According to DFT (r2SCAN), an interstitial helium atom in monoclinic Gd2Si2O7 in C2/m, monoclinic has a total magnetic moment of the cell with one extra He atom relative to the pristine cell of 0.00 Bohr magnetons.
At the DFT (r2SCAN) level, tetragonal Nd10SiO4(AsO4)9 in I-4, tetragonal (remark: 4f moments left out; the magnetic order is undecided) shows a maximum local moment m_max of 0.18 Bohr magnetons, a magnetisation μ0M of 0.01 T and an energy of the lowest non-ferromagnetic order relative to the ferromagnetic state of 0.0 meV per magnetic atom.
At the PET-MAD level, monoclinic PbZrO4 in P2/c, monoclinic (temperature: 1600) shows a spread in axial thermal expansivity (largest minus smallest) from 300 to 1600 K, by molecular dynamics with a foundation-model potential of 26.9 10⁻⁶/K.
At the DFT (r2SCAN) level, rhombohedral BiIn3(BO3)4 in R-3c, rhombohedral shows a calculated bandgap energy of 3.6 eV.
According to r2SCAN+rVV10, the (0001) surface of rhombohedral PbSb2(PO4)2(P2O7)2 in R-3, rhombohedral has an ionization potential (semilocal DFT) of 10.33 eV and a semilocal EA of 9.24 eV.
According to r2SCAN+rVV10, trigonal BaPbSnTeSe2 in P3m1, trigonal has a compression modulus of 46 GPa.
According to DFT (PBEsol), the (10-12) surface of hexagonal BaCuGe in P63/mmc, hexagonal has an E_surf of 0.7 J m-2.
At the DFT (r2SCAN) level, the (001) surface of monoclinic Tl2Ge2O5 in C2, monoclinic shows an E_surf of 0.1 J m-2.
At the DFT (r2SCAN) level, Sr2Al(PO4)(OH)4 in I-4 shows a magnetic moment per atom of 0.0 μ_B/atom.
At the DFT (LDA) level, Pt4Ga3Ge4 in P63mc shows a compression modulus of 142 GPa.
According to hybrid DFT (HSE06), monoclinic InAs3O9 in P21/c, monoclinic has a calculated minimum direct energy gap of 4.82 eV and a calculated E_gap with SO coupling of 4.70 eV.
According to r2SCAN+U+rVV10, the (001) surface of monoclinic K2Pd2V2OS7 in P21, monoclinic has an E_surf of 0.2 J m-2.
At the r2SCAN+U level, monoclinic Al4Mo2O9 in C2/m, monoclinic shows a magnetic moment per atom of 0.0 μ_B/atom.
At the a learned potential, on a structure that the potential relaxed and DFT didn't level, Ti2GeTe2 in R-3m shows a volume of the MLFF-optimized structure without DFT optimization of 22.41 Å3/atom, a ΔEf with both energy and relaxation from an ML potential instead of DFT of -0.661 eV/atom and a MLIP energy above competing phases (MLIP-relaxed structure, no DFT relaxation) of 66 meV/atom.
At the r2SCAN+rVV10 level, tetragonal LiCaCuSnS4 in I-4, tetragonal shows an average volume per atom of 22 Å3/atom.
At the hybrid DFT (HSE06) level, CaCu2SnS4 in P3121 shows a magnetic moment per atom of 0.0 μ_B/atom.